Simulation summary

* AlN (aluminum nitride) [#186], cleavage through a sheet of S on N sites in the (10-10) plane, WZ phase, S coverage of the plane 1.62 nm⁻² = 1 per 4 primitive surface cells, cell charge q = 0, interlayer distance at the cut 1.79 Å, both surfaces Al–N terminated: PBEsol on rescaled r2SCAN geometries (remark: not checked against measurements) rigid ΔW<sub>sep</sub> per S atom (doped minus pure crystal) -3.50 eV, σ<sub>max</sub> of the rigid traction–separation curve (estimated at the r²SCAN peak position) 37.8 GPa, relative change in peak traction compared with the pure crystal, estimated at the r2SCAN peak opening -10.3 %